Computed values

crystal	symmetry	theory	result
CrCa3N4	Pmn21	r2SCAN	mean Bader charge on calcium atoms 1.47 e; mean Bader charge on chromium atoms 1.82 e; mean Bader charge on nitrogen atoms -1.56 e
Ir6Cr5W	P2/m	r2SCAN	mean Bader charge on tungsten atoms 1.04 e; mean Bader charge on chromium atoms 0.95 e; mean Bader charge on iridium atoms -0.97 e
SnAg8Te6	Pmn21	r²SCAN+rVV10	mean Bader charge on silver atoms 0.17 e; mean Bader charge on tin atoms 0.81 e; mean Bader charge on tellurium atoms -0.36 e
La6Mg5Ag	Cmmm	r2SCAN	mean Bader charge on lanthanum atoms 0.74 e; mean Bader charge on magnesium atoms -0.58 e; mean Bader charge on silver atoms -1.52 e
PtWNb14	Cmmm	r2SCAN	mean Bader charge on niobium atoms 0.19 e; mean Bader charge on tungsten atoms -0.80 e; mean Bader charge on platinum atoms -1.80 e
Mg2Tl3SbTe6	C2/m	r²SCAN+rVV10	mean Bader charge on thallium atoms 0.46 e; mean Bader charge on magnesium atoms 1.62 e; mean Bader charge on antimony atoms 0.63 e; mean Bader charge on tellurium atoms -0.87 e
La3Zn4Sn4	Immm	r2SCAN	mean Bader charge on lanthanum atoms 1.43 e; mean Bader charge on zinc atoms -0.27 e; mean Bader charge on tin atoms -0.81 e
Ni3MnSr2As4	P-4m2	r2SCAN	mean Bader charge on strontium atoms 1.38 e; mean Bader charge on manganese atoms 0.75 e; mean Bader charge on nickel atoms -0.11 e; mean Bader charge on arsenic atoms -0.80 e
AgRhMg5	P4/mmm	r2SCAN	mean Bader charge on magnesium atoms 1.43 e; mean Bader charge on rhodium atoms -4.59 e; mean Bader charge on silver atoms -2.56 e
Cr4VTa	F-43m	r2SCAN	mean Bader charge on tantalum atoms 0.67 e; mean Bader charge on vanadium atoms 0.89 e; mean Bader charge on chromium atoms -0.39 e
RuFeLa2Si2	P-4m2	r2SCAN	mean Bader charge on lanthanum atoms 1.23 e; mean Bader charge on iron atoms -0.27 e; mean Bader charge on ruthenium atoms -1.16 e; mean Bader charge on silicon atoms -0.52 e
ScAg2Ga	F-43m	r2SCAN	mean Bader charge on scandium atoms 1.51 e; mean Bader charge on silver atoms -0.51 e; mean Bader charge on gallium atoms -0.49 e
NbSrBa2O6	P21/c	r2SCAN	mean Bader charge on barium atoms 1.59 e; mean Bader charge on strontium atoms 1.59 e; mean Bader charge on niobium atoms 2.86 e; mean Bader charge on oxygen atoms -1.27 e
GaAu3La2	Imm2	r2SCAN	mean Bader charge on lanthanum atoms 1.63 e; mean Bader charge on gold atoms -1.05 e; mean Bader charge on gallium atoms -0.13 e
V4Bi6CaO20	P-1	r2SCAN	mean Bader charge on calcium atoms 1.65 e; mean Bader charge on bismuth atoms 2.03 e; mean Bader charge on vanadium atoms 2.25 e; mean Bader charge on oxygen atoms -1.14 e
SnLa4PSe2	P2/m	r²SCAN+rVV10	mean Bader charge on lanthanum atoms 1.60 e; mean Bader charge on tin atoms -1.73 e; mean Bader charge on phosphorus atoms -1.82 e; mean Bader charge on selenium atoms -1.42 e